First-principles data

DFT (PBE) predicts that Ag2In3 (P-3m1) has a heat of formation of 0.01 eV per atom.
DFT-LDA predicts that titanium-site magnesium (site 2 of 2) in ordered Hf0.25Ti0.75Si2 (C222) (sublattice concentration 1/6) has a density of states N(E) averaged over approximately EF ± 0.4 eV of 0.349 states/eV per atom.
DFT-LDA gives a cubic ZnS(110) slab (slab thickness = 7.7 Å) (remark: doubtful: it includes the strain energy of another functional's geometry) an E_surf of 0.63 J m⁻².
DFT (PBEsol) gives ordered AlTe0.25Se0.25S0.5 (Pm) a calculated band gap Eg of 1.55 eV.
r2SCAN meta-GGA predicts that CaSb2 (P2_1/m) has an atomic volume of 29.4 Å^3/atom.
DFT-LDA predicts that a PbSiGe2(11-20) slab (R3m) (slab thickness = 12.7 Å) (remark: doubtful: it includes the strain energy of another functional's geometry) has an E_surf of 0.75 J m⁻².
PET-MAD-S 1.6 (machine-learned potential) gives an epsilon-TiH2(101) slab (slab thickness = 5.1 Å) an E_surf of 1.15 J m⁻².
HSE06@PBE gives the (010) surface of Ge2STe (Cm) (8.1 Å film) a calculated direct band gap of 1.598 eV.
DFT (PBEsol) predicts that a (111)-oriented film of Na2S (around 11 Å in thickness) has a lattice constant a of 4.609 Å, an avg. NN distance rNN of 2.802 Å and a z_max − z_min of the atomic positions of 9.219 Å.
DFT (PBE) gives ordered Mg0.25Cd0.25Zn0.5O (P3m1) a lattice constant a of 3.356 Å, a lattice parameter c of 10.94 Å, a volumetric mass density of 5.158 g/cm³, an avg. NN distance rNN of 2.015 Å and a minimum interatomic distance of 1.978 Å.
DFT (PBEsol) predicts that the (11-20) surface of ilmenite CdSnO3 (R-3) (5.5 Å film) has an E_vac − E_CBM of 5.32 eV.
r2SCAN meta-GGA predicts that tetrataenite (NiFe) has a density of states N(E) averaged over approximately EF ± 0.2 eV of 0.622 states/eV per atom, an average band velocity magnitude at EF of 4.997 10⁵ m/s, a spin polarisation near the Fermi level of -53.80 % and a highest spin moment of any atom of 2.968 Bohr magnetons. Experiment gives Fe0.5Ni0.5 (alloy, Fm-3m) an ordered moment of 2.54 μB (single crystal, for Fe, 300 K, disordered, neutron scattering).